Simulation summary

hexagonal Re2C (P63/mmc), (10-10) facet, slab thickness = 5.0 Å
functional: PBEsol+SOC
remark: doubtful: it includes the strain energy of another functional's geometry
E_surf: 3.41 J/m2